Computed values

Crystal; Case; Theory; Remark; Electronic energy of the transition state relative to the separated reactants (2 Ge-O bonds form, Ge-Ge breaks, O-O breaks and H transfer) [kJ/mol]
aqueous oxidation of the Ge-Ge bond of GeH3-GeH3 (a cluster model of germanium) by H2O2 with HCl; 3 further explicit waters, etchant at 1 mol/L, its parts already together, one-step oxidation; ωB97M-V/SMD//B3LYP-D4; "this method missed its lab check; probably too high, as this functional overestimates saddles with a long O-O bond"; 109.5